{"formula": "Y6RhTe2", "sg": "P31m", "case": "neutral Y on the Te site (Y(Te)), 27 atoms/cell", "xc": "TASK", "density of states within about 0.4 eV of the Fermi level [states/eV per atom]": 0.784}
{"formula": "LaIr2Ge", "sg": "I41/amd", "case": "substitutional Si impurity at the Ge site (Si(Ge)), 25% Si-doped", "xc": "r2SCAN", "density of states within about 0.4 eV of the Fermi level [states/eV per atom]": 0.369}
{"formula": "Y6Ge3Se2Te", "sg": "C2/m", "case": "neutral Ge monovacancy (V(Ge)) (site 1 of 2), 36 atoms/cell", "xc": "PBEsol", "density of states within about 0.4 eV of the Fermi level [states/eV per atom]": 0.264}
{"formula": "TaRuRhGa", "sg": "I-4m2", "case": "substitutional Zn impurity at the Ga site (Zn(Ga)), 1 out of 8", "xc": "PBEsol", "density of states within about 0.4 eV of the Fermi level [states/eV per atom]": 0.331}
{"formula": "NbMoNi2Al4", "sg": "P-4m2", "xc": "vdW-DF2", "density of states within about 0.4 eV of the Fermi level [states/eV per atom]": 0.846}
{"formula": "BiSb2Te4", "sg": "R-3m", "case": "neutral Bi monovacancy (V(Bi)), 28 atoms/cell", "xc": "rVV10", "density of states within about 0.4 eV of the Fermi level [states/eV per atom]": 0.247}
{"formula": "Hf4Se7Te", "sg": "P3m1", "case": "substitutional As impurity at the Se site (As(Se)) (site 6 of 7), 1 out of 21", "xc": "rVV10", "density of states within about 0.4 eV of the Fermi level [states/eV per atom]": 0.205}
{"formula": "TaW2MoSe8", "sg": "Cm", "case": "neutral Se on the W site (Se(W)) (site 2 of 2), 24 atoms/cell", "xc": "rev-vdW-DF2", "density of states within about 0.4 eV of the Fermi level [states/eV per atom]": 0.239}
{"formula": "MoSi2C3", "sg": "P63mc", "case": "neutral C monovacancy (V(C)) (next to 3 Mo and 1 Si), 48 atoms/cell", "xc": "LAK", "density of states within about 0.4 eV of the Fermi level [states/eV per atom]": 0.304}
{"formula": "Ir4Ru5", "sg": "I4/mmm", "xc": "PBEsol", "density of states within about 0.4 eV of the Fermi level [states/eV per atom]": 0.912}
{"formula": "HfZn3Ga3", "sg": "R-3m", "xc": "r2SCAN", "density of states within about 0.4 eV of the Fermi level [states/eV per atom]": 0.258}
{"formula": "La2Rh4AlGe3", "sg": "P-4m2", "xc": "optB86b-vdW", "density of states within about 0.4 eV of the Fermi level [states/eV per atom]": 0.649}
{"formula": "AlGa3AsSb3", "sg": "Cm", "xc": "LDA", "density of states within about 0.4 eV of the Fermi level [states/eV per atom]": 0.053}
{"formula": "AgAl6", "sg": "R-3m", "case": "neutral interstitial Al (Al(i)), 28 atoms/cell", "xc": "r2SCAN", "density of states within about 0.4 eV of the Fermi level [states/eV per atom]": 0.317}
{"formula": "Pt3Pd5", "sg": "R-3m", "case": "Au substituting for Pd (site 3 of 3), 1 in 20", "xc": "HISS", "density of states within about 0.4 eV of the Fermi level [states/eV per atom]": 1.075}
{"formula": "Hf2Zr4TiN7", "sg": "Cm", "case": "neutral Zr monovacancy (V(Zr)) (site 4 of 4), 42 atoms/cell", "xc": "HSEsol", "density of states within about 0.4 eV of the Fermi level [states/eV per atom]": 0.265}